First-principles data

## Hf3ZrIn2C2 (space group No. 164), P-3m1 order with 0% unlike pairs
PET-OMat-S (machine-learned potential) results
formation energy: -0.74 eV/atom

## Mg2Au2Ga (space group No. 127)
PET-MAD-S 1.6 (machine-learned potential) results
formation energy: -0.44 eV/atom

## La5As4Bi (space group No. 166)
hybrid DFT (HSE06) results
remark: doubtful: it includes the strain energy of another functional's geometry
formation energy: -1.72 eV/atom

## Nb2TaAu2 (space group No. 139)
optB88-vdW results
remark: doubtful: it includes the strain energy of another functional's geometry
formation energy: -0.18 eV/atom